Computed values

Crystal, Case, Method, Remark, Length of the shortest iridium–iridium bond [angstrom], Ir-Ir bond length (max) [angstrom], Length of the Ir-Cl bond to the adsorbed species [angstrom]
(2×2)-O_fcc/Ir(111) at θ_O = 0.25, "surface Ir atom (bonded to 9 Ir, and to Cl of the adsorbate; 1.2 Å below the adsorbate-free surface's top heavy atom) beside intact adsorbed SiMe3Cl, coverage 0.98 per nm²", r2SCAN+rVV10, "at best metastable, as a reacted form is lower", 2.72, 2.73, 2.53